Calculated properties

We ran optB88-vdW//rev-vdW-DF2 on the reaction H2O2* → 2 OH* on Ir(111) precovered with 1.9 (Cp) per nm² (1.61 nm² cell) (remark: the same calculation in rev-vdW-DF2 missed its lab check on clean surfaces' barriers; the layer has a lower arrangement that the search missed; any barrier to entering the layer is left out) and found that its ETS relative to the gas-phase reactant is -0.69 eV.

When the reaction Ni(iPr-dad)2* → Ni(CH3CH(CH3)NCHCHNC(CH3)CH3)(iPr-dad)* + H* on Al/Ni-terminated NiAl(110) precovered with 0.6 iPr-dad per nm² (1.64 nm² cell, iPr-dad: 1,4-diisopropyl-1,4-diazabutadiene) is calculated with rev-vdW-DF2 (remark: this method missed its lab check on clean surfaces' barriers; any barrier to entering the layer is left out), the ETS relative to the gas-phase reactant is -0.40 eV.

When the elementary step SiF₃CH₃* → SiF₂CH₃* + F* at the Co/Si-terminated (110) surface of CoSi₂ is calculated with RPBE//rev-vdW-DF2, the ETS relative to the gas-phase reactant is 1.52 eV.

When the reaction ScCp3* → ScCp2* + (Cp)* on Al/Sc-terminated Al3Sc(111) precovered with 6.9 H per nm² (supercell area of 2.03 nm²) is calculated with RPBE//rev-vdW-DF2 (remark: the surface itself rearranges; the search may have missed a lower arrangement of the layer; any barrier to entering the layer is left out; only an estimate, as no saddle converged), the ETS relative to the gas-phase reactant is 0.75 eV.

When MoCl₄* → MoCl₃* + Cl* on Mo(321) precovered with 7.2 CH₃/nm² (supercell area of 1.11 nm²) is calculated with optB88-vdW//rev-vdW-DF2 (remark: the same calculation in rev-vdW-DF2 missed its lab check on clean surfaces' barriers; the saddle has no imaginary mode on a rigid slab; the layer rearranges into a higher form than its reference, and a lower one may exist; the search may have missed a lower arrangement of the layer), the ETS relative to the gas-phase reactant is -2.71 eV and the TS energy shift, covered minus clean surface, gas-referenced is 3.11 eV.

We ran RPBE//rev-vdW-DF2 on CH₃CH₂I(ads) → CH₂CH₂I(ads) + H(ads) on Ru(0001) at an O precoverage of 9.8 nm⁻² (supercell area of 1.02 nm²) (remark: the barrier may be too high, as the path starts above the reactants' lowest state; any barrier to entering the layer is left out) and found that its ETS relative to the gas-phase reactant is 1.55 eV.

When the reaction SiH₃CH₃* → CH₃* + SiH₃* on Si-terminated tetragonal WSi₂(112) precovered with 18.5 W per nm² (supercell area of 1.24 nm²) is calculated with r2SCAN+rVV10//rev-vdW-DF2 (remark: the same calculation in rev-vdW-DF2 missed its lab check on clean surfaces' barriers; the layer is metastable; only an estimate, as no saddle converged; further bonds break past the saddle; the top lies below the separated reactants or products), the ETS relative to the gas-phase reactant is -3.19 eV.

When the decomposition of Si₃H₈* to SiH₃SiHSiH₃* + H* over silicon-terminated tetragonal MoSi₂(112) with preadsorbed iodine (5.6 atoms/nm²) (supercell area of 1.24 nm²) is calculated with r2SCAN+rVV10//rev-vdW-DF2 (remark: the same calculation in rev-vdW-DF2 missed its lab check on clean surfaces' barriers; the barrier may be far too high, as the path may not begin at the reactant's lowest pose; the surface itself rearranges; the layer rearranges into a higher form than its reference, and a lower one may exist; the search may have missed a lower arrangement of the layer), the ETS relative to the gas-phase reactant is 0.82 eV and the TS energy shift, covered minus clean surface, gas-referenced is 1.01 eV.

We ran optB88-vdW//rev-vdW-DF2 on the surface reaction Ni(CH₂CHCH₂)₂(a) → Ni(CH₂CHCH₂)(a) + CH₂CHCH₂(a) on Si-terminated NiSi₂(111) with Cl preadsorbed at 7.8 atoms nm⁻² (supercell area of 1.15 nm²) (remark: the same calculation in rev-vdW-DF2 missed its lab check on clean surfaces' barriers; the surface itself rearranges; the layer rearranges into a higher form than its reference, and a lower one may exist) and found that its ETS relative to the gas-phase reactant is 0.26 eV.

We ran optB88-vdW//rev-vdW-DF2 on the reaction Rh(MeCp)(chd)* → Rh(MeCp)* + chd* on Rh(111) precovered with 10.2 H per nm² (1.57 nm² cell, chd: 1,3-cyclohexadiene) (remark: the same calculation in rev-vdW-DF2 missed its lab check on clean surfaces' barriers; any barrier to entering the layer is left out; the saddle is mainly another motion than the bond's breaking) and found that its ETS relative to the gas-phase reactant is 0.05 eV.

When the reaction EtCpH* → (EtCp)* + H* on Ni/Si-terminated NiSi(111) precovered with 1.9 (EtCp) per nm² (1.54 nm² cell, EtCpH: 1-ethylcyclopentadiene) is calculated with RPBE//rev-vdW-DF2 (remark: any barrier to entering the layer is left out), the ETS relative to the gas-phase reactant is 0.50 eV.

We ran r2SCAN+rVV10//rev-vdW-DF2 on the reaction Cu(P(CH3)3)(Cp)* → Cu(Cp)* + P(CH3)3* on Al/Cu-terminated θ-CuAl2(101) (remark: the same calculation in rev-vdW-DF2 missed its lab check) and found that its ETS relative to the gas-phase reactant is -1.26 eV.

When Si₃H₈(ads) → SiH₃SiHSiH₃(ads) + H(ads) on Me-amd-precovered (3.2 nm⁻²) Co/Si-terminated CoSi(100) (1.56 nm² cell, Me-amd: N,N'-dimethylacetamidinate) is calculated with r2SCAN+rVV10//rev-vdW-DF2 (remark: the same calculation in rev-vdW-DF2 missed its lab check on clean surfaces' barriers; the layer has a lower arrangement that the search missed; the barrier may be far too high, as the path may not begin at the reactant's lowest pose; the slab's lower magnetic state isn't used), the ETS relative to the gas-phase reactant is -0.31 eV.

We ran optB88-vdW//rev-vdW-DF2 on the splitting of surface-bound SiH₂Cl₂ into adsorbed SiH₂Cl and one chlorine adatom on the silicon-terminated (110) face of Mo₃Si precovered with 5.9 iodine atoms per square nanometer (supercell area of 1.35 nm²) (remark: the same calculation in rev-vdW-DF2 missed its lab check on clean surfaces' barriers; the saddle has no imaginary mode on a rigid slab; the layer rearranges into a higher form than its reference, and a lower one may exist; any barrier to entering the layer is left out; DFT didn't follow the whole path) and found that its ETS relative to the gas-phase reactant is 1.59 eV.

We ran optB88-vdW//rev-vdW-DF2 on the reaction SiH2Cl2* → SiHCl2* + H* on Si-terminated TaSi2(10-12) precovered with 6.5 I per nm² (1.53 nm² cell) (remark: the same calculation in rev-vdW-DF2 missed its lab check on clean surfaces' barriers; the barrier may be too high, as the path starts above the reactants' lowest state; the layer rearranges into a higher form than its reference, and a lower one may exist; the search may have missed a lower arrangement of the layer) and found that its ETS relative to the gas-phase reactant is 2.42 eV.

We ran RPBE//rev-vdW-DF2 on C₂H₂(ads) → CHC(ads) + H(ads) over Si-precovered (14.4 per nm²) Ru/Si-terminated RuSi(110) of the CsCl type (supercell area of 0.97 nm²) (remark: the barrier may be too high, as the path starts above the reactants' lowest state; the surface itself rearranges; the barrier may be too low, as DFT didn't follow the whole path) and found that its ETS relative to the gas-phase reactant is 0.23 eV and its TS energy shift, covered minus clean surface, gas-referenced is 0.07 eV.

We ran r2SCAN+rVV10//rev-vdW-DF2 on the dissociation of adsorbed SiH₃I to adsorbed SiH₂I and H on Sc/Si-terminated ScSi(010) (unit cell with c < a < b) (remark: the same calculation in rev-vdW-DF2 missed its lab check; the path may rise further; the barrier may be far too high, as the path may not begin at the reactant's lowest pose; it probably has a faster way to split; only an estimate, as no saddle converged) and found that its ETS relative to the gas-phase reactant is -0.68 eV.

When the reaction HF* → F* + H* on Si-terminated MnP-type RhSi(011) (axes b < a < c) precovered with 17.7 F per nm² (supercell area of 1.58 nm²) is calculated with optB88-vdW//rev-vdW-DF2 (remark: the same calculation in rev-vdW-DF2 missed its lab check on clean surfaces' barriers; the layer has a lower arrangement that the search missed; the surface itself rearranges; the layer rearranges into a lower form than its reference; may include a further rebuilding of the surface; only an estimate, as no saddle converged; a reactant or product has no intact minimum), the ETS relative to the gas-phase reactant is 0.93 eV.

We ran RPBE//rev-vdW-DF2 on the reaction NH3* → NH2* + H* on Si-terminated NbSi2(10-12) precovered with 5.9 N per nm² (1.53 nm² cell) (remark: the layer has a lower arrangement that the search missed; the surface itself rearranges; counts from the reactant's rearranged layer; the top may be too high, as its layer is in a higher form than the reactant's; any barrier to entering the layer is left out) and found that its ETS relative to the gas-phase reactant is 0.57 eV.

We ran optB88-vdW//rev-vdW-DF2 on the Al(CH₃)₂–Cl bond-breaking step Al(CH₃)₂Cl* → Al(CH₃)₂* + Cl* on Al-terminated Al₃Ti(110) with 3.6 CH₃CH(CH₃)O nm⁻² preadsorbed (supercell area of 1.4 nm²) (remark: the same calculation in rev-vdW-DF2 missed its lab check on clean surfaces' barriers; the saddle has no imaginary mode on a rigid slab; the layer rearranges into a higher form than its reference, and a lower one may exist; any barrier to entering the layer is left out) and found that its ETS relative to the gas-phase reactant is -0.63 eV.

We ran r2SCAN+rVV10//rev-vdW-DF2 on the reaction AlH(CH3)2* → AlH(CH3)* + CH3* on Al/Co-terminated CoAl(110) precovered with 6.6 CH3 per nm² (0.91 nm² cell) (remark: the same calculation in rev-vdW-DF2 missed its lab check on clean surfaces' barriers; the saddle has no imaginary mode on a rigid slab; the energy of spin polarization is rev-vdW-DF2's; the layer rearranges into a higher form than its reference, and a lower one may exist; the slab's lower magnetic state isn't used) and found that its ETS relative to the gas-phase reactant is -1.02 eV.

We ran optB88-vdW//rev-vdW-DF2 on the reaction AlCpCl2* → AlCl2* + (Cp)* on Al/Ru-terminated RuAl(110) (remark: the same calculation in rev-vdW-DF2 missed its lab check) and found that its ETS relative to the gas-phase reactant is -2.84 eV.

We ran rev-vdW-DF2 on the reaction Al(EtCp)(CH3)2* → Al(CH3)2* + (EtCp)* on Al-terminated Ni2Al3(10-11) (remark: this method missed its lab check) and found that its ETS relative to the gas-phase reactant is -1.86 eV.

When the surface step H₂* → 2 H* over Al-terminated Al₃Ta(110) carrying 8.6 Cl per nm² (supercell area of 1.4 nm²) is calculated with optB88-vdW//rev-vdW-DF2 (remark: the same calculation in rev-vdW-DF2 missed its lab check on clean surfaces' barriers; the layer has a lower arrangement that the search missed; the surface itself rearranges; may include a further rebuilding of the surface; the saddle is mainly another motion than the bond's breaking), the ETS relative to the gas-phase reactant is 0.74 eV.